DD-RSH-CAM predicts that Ir on Zn's site in zinc-blende ZnS (space group F-43m) has a highest stable charge of 2 e. HSE06 hybrid DFT gives a Mn-on-Al substitution in ordered In0.25Al0.75P (space group P-43m) (ordered alloy) (remark: this method missed its lab check) a highest stable charge of 1 e and a lowest stable charge of -1 e. DD-RSH-CAM gives a Zr-on-Ga substitution in ordered Ga0.875Al0.125As (space group F-43m) (ordered alloy, 24g Wyckoff site, 4-fold As coordination, average bond length 2.46 Å) (remark: this method missed its lab check) a highest stable charge of 1 e and a lowest stable charge of 0.00 e. DD-RSH-CAM gives a Ba-on-Cd substitution in zinc-blende cadmium sulfide a highest stable charge of 2 e and a lowest stable charge of 0.00 e. HSE06 hybrid DFT predicts that a Ru-on-Al substitution in ordered Ga0.25Al0.75P (space group P-43m) (ordered alloy) has a highest stable charge of 1 e. HSE06 hybrid DFT predicts that a Te-on-Se substitution in antimonselite (antimony selenide) (Wyckoff position 4c, coordinated by 3 Sb at an average distance of 2.87 Å) (remark: a charge may not be stable; a further charge may be stable) has a highest stable charge of 2 e and a lowest stable charge of 0.00 e. HSE06 hybrid DFT gives a Ca-on-Li substitution in ferroelectric lithium tantalate (remark: a lower state may be missing; a further charge may be stable; this method missed its lab check) a highest stable charge of 1 e and a lowest stable charge of 0.00 e. DD-RSH-CAM gives an Au-on-Mg substitution in normal spinel magnesium aluminate (remark: the carriers may be the host's own; a charge may not be stable; a further charge may be stable; this method missed its lab check) a highest stable charge of 3 e. HSE06 hybrid DFT gives H at an interstitial site in ordered Mg0.5Zn0.5O (space group Pmc2_1) (ordered alloy) (remark: a lower state may be missing) a highest stable charge of 1 e and a lowest stable charge of 0.00 e. HSE06 hybrid DFT predicts that a N-on-Te substitution in zinc-blende cadmium telluride (space group F-43m) (remark: not checked against measurements) has a highest stable charge of 0.00 e and a lowest stable charge of -1 e. HSE06 hybrid DFT predicts that a Pt-on-In substitution in w-indium nitride (remark: a charge may not be stable; a lower state may be missing; a further charge may be stable; this method missed its lab check) has a highest stable charge of 3 e. DD-RSH-CAM predicts that Cl at an interstitial site in ordered ZnSe0.25S0.75 (space group P-43m) (ordered alloy) (remark: a lower state may be missing; the guest may have taken a host atom's site; a further charge may be stable; this method missed its lab check) has a highest stable charge of 1 e. DD-RSH-CAM gives a Nb-on-C substitution in silicon carbodiimide nitride (space group Aea2) (remark: a further charge may be stable; this method missed its lab check) a highest stable charge of 2 e. HSE06 hybrid DFT gives a Mo-on-Zn substitution in ordered Mg0.25Zn0.75Se (space group P-43m) (ordered alloy) a highest stable charge of 2 e. r2SCAN with HSE06 band edges predicts that a K-on-Ga substitution in CuAu-ordered Ga0.5Al0.5As (ordered alloy) (remark: a further charge may be stable) has a highest stable charge of 1 e and a lowest stable charge of -2 e. DD-RSH-CAM predicts that a Sb-on-Al substitution in luzonite-type Ga0.75Al0.25As (ordered alloy) has a highest stable charge of 2 e. HSE06 hybrid DFT gives a Ba-on-As substitution in monoclinic arsenic triselenide (space group P2_1/c) (occupying 4e with 3 Se neighbours at an average 2.42 Å) (remark: not checked against measurements) a highest stable charge of 1 e and a lowest stable charge of -1 e. HSE06 hybrid DFT predicts that a P-on-O substitution in baddeleyite (zirconia) (at the 4e position, surrounded by 3 zirconium and 1 oxygen atoms averaging 2.21 Å away) (remark: not checked against measurements) has a highest stable charge of 7 e. HSE06 hybrid DFT gives a Sc-on-Zn substitution in zinc-blende ZnSe (space group F-43m) (remark: a further charge may be stable; this method missed its lab check) a highest stable charge of 1 e and a lowest stable charge of 0.00 e. DD-RSH-CAM predicts that Ta on Al's site in rhombohedral LaAlO3 (space group R-3c) has a highest stable charge of 2 e.